Benchmark for MgGeO3 (Pnma)

Bulk modulus
- experiment: 229 GPa (perovskite)
- calculated, r²SCAN+rVV10: 137 GPa